{"compound": "AgTaO₃ (silver tantalate)", "space_group": "Pm3̄m, cubic", "method": "DFT-PBE", "conduction-band effective mass [m0]": 0.33}